First-principles data

antipolar orthorhombic (Pbca) ZrO2 with Gd on 6.25% of the cation sites and compensating vacancies on 1.56% of the O sites, clamped to the polar phase's (001) plane at +1% biaxial strain, in its own lowest orientation, one quasi-random Zr30Gd2O63 cell; r2SCAN+rVV10; effective CN of Gd: 6.4; mean bond length around Gd: 2.299 Å; effective CN of Zr: 6.7; mean bond length around Zr: 2.153 Å; effective CN of O: 3.4; mean bond length around O: 2.156 Å